Simulation summary

compound & space group & case & experiment & theory & result \\
\hline
Sc$_2$TaB$_6$ & P6/mmm & - & - & DFT-r2SCAN & calculated band gap with spin-orbit coupling 0.00 eV \\
Ho$_6$WO$_{12}$ & R-3 & - & - & DFT-r2SCAN & electron mass (in the ab plane) 12 m_e; electron mass (along c) 4.3 m_e \\
CrSnIrO6 & P42nm & 193Ir Mössbauer spectrum & - & DFT-r2SCAN & isomer shift against Ir metal (Ir) -0.34 mm/s \\
Sn$_3$GeTe$_4$ & R3m & - & - & DFT-HSE06 & calculated least direct gap 0.33 eV; calculated band gap with spin-orbit coupling 0.18 eV; calculated least direct gap with spin-orbit coupling 0.18 eV \\
K$_3$Li$_3$MgBr$_8$ & R-3m & - & - & r²SCAN+rVV10 & distance to the next valence band 0.00 eV \\
Cs$_2$TcBrCl$_5$ & I4mm & - & - & r²SCAN+rVV10 & Neel temperature 12 K; mean field temperature 18 K; Curie Weiss temperature -34 K; magnon bandwidth 4.5 meV; fastest magnon speed 3.4 km/s; slowest magnon speed 1.6 km/s \\
La$_{15}$Ge$_9$O & P6$_3$mc & - & - & DFT-r2SCAN & electrons per atom (filled shells, Ge 4p) 3.0; band centre from the Fermi level (filled shells, Ge 4p) -1.69 eV; electrons per atom (filled shells, O 2p) 4.8; band centre from the Fermi level (filled shells, O 2p) -5.01 eV \\
LiLuCu2As2 & P-3m1 & - & - & DFT-r2SCAN & resistivity times mean free path along worst axis 134 ×10⁻¹⁶ Ω m² \\
CuFeF6 & Fm-3m & - & - & r²SCAN+U & effective density of valence states at 300 K 2.8e+20 per cm³; distance to the next valence band of its spin 0.00 eV; distance to the valence top of the other spin 0.29 eV \\
RbYCuBr$_5$ & C2/c & - & - & r²SCAN+rVV10 & electron density of states mass 0.92 m_e; effective density of conduction states at 300 K 2.2e+19 per cm³; distance to the next conduction band 0.35 eV; hole mass 5.8 m_e; hole density of states mass 8.4 m_e; effective density of valence states at 300 K 6.1e+20 per cm³ \\
Ca3MgSi2O8 & P21/c & - & refractive index = 1.712 (merwinite, at 589 nm), size of the birefringence = 0.016 (merwinite) & r²SCAN shifted to the HSE06 gap & refractive index at long wavelengths 1.71; electronic permittivity 2.93; refractive index at 589 nm 1.73; birefringence at long wavelengths 0.017; birefringence at 589 nm 0.018; Abbe number 62 \\
La$_2$Rh$_4$ZnSb$_3$ & P-4m2 & - & - & DFT-r2SCAN & net moment 0.0 μB per atom \\
Ge$_2$ON$_2$ & Cc & - & - & DFT-r2SCAN & bulk over shear modulus 1.60; longitudinal sound speed 6.44 km/s; transverse sound speed 3.76 km/s; mean sound speed 4.17 km/s; Debye temperature 524 K; minimum lattice thermal conductivity 1.4 W/(m K) \\
ScPtZn3 & Pm-3m & - & - & DFT-r2SCAN & energy of formation -0.6 eV per atom \\
TaNb2Mo & F-43m & - & - & DFT-r2SCAN & permittivity at 633 nm (ε1) -2.6; permittivity at 633 nm (ε2) 19 \\
La$_3$RhNTe & P2$_1$/m & - & - & r²SCAN+rVV10 & nearest neighbours (La–N) 2.24 Å; nearest neighbours (La–Rh) 2.68 Å; nearest neighbours (La–Te) 3.36 Å \\
TiV$_6$Mo$_3$ & P2$_1$/m & - & - & DFT-r2SCAN & nearest neighbours (V–Mo) 2.58 Å; nearest neighbours (V–V) 2.61 Å; nearest neighbours (Ti–V) 2.68 Å \\
BaPd$_{12}$Ge$_6$ & R-3m & - & - & DFT-r2SCAN & unscreened plasma energy of free electrons 3.14 eV; least unscreened plasma energy over polarisations 2.88 eV; lowest plasmon 18.26 eV; sunlight absorbed by an opaque piece 44 %; daylight through a 10 nm film 29 %; width of hyperbolic range 0.00 eV \\
YAg3 & Pm-3n & - & - & DFT-r2SCAN & mean Bader basin volume (Y) 15.1 Å³; mean Bader basin volume (Ag) 21.7 Å³ \\
Hf$_3$RhO & Cmcm & - & - & DFT-r2SCAN & nearest neighbours (Hf–O) 2.29 Å; nearest neighbours (Hf–Rh) 2.67 Å \\
C$_{17}$H$_{15}$BrN$_2$O$_3$ & P-1 & - & - & r²SCAN+rVV10 & mean Bader charge (C) 0.23 e; mean Bader charge (H) 0.10 e; mean Bader charge (O) -1.06 e; mean Bader charge (N) -1.05 e; mean Bader charge (Br) -0.09 e \\
Sc$_3$Zr & P-6m2 & - & - & DFT-r2SCAN & mean interband ε2 from 800 to 2500 nm 29 \\
triclinic CrTiF6 & No. 2 & - & - & r²SCAN+U & elastic constant (C44) 60.4 GPa; elastic constant (C55) 61.1 GPa; elastic constant (C66) 42.8 GPa; elastic constant (C14) 24.9 GPa; elastic constant (C15) 6.3 GPa; elastic constant (C16) -1.6 GPa \\
MoRh4Pt4 & I4/mmm & - & - & DFT-r2SCAN & colour CIELAB (L*) 90; colour CIELAB (a*) 0.00; colour CIELAB (b*) 2; colour CIELAB (C*) 2 \\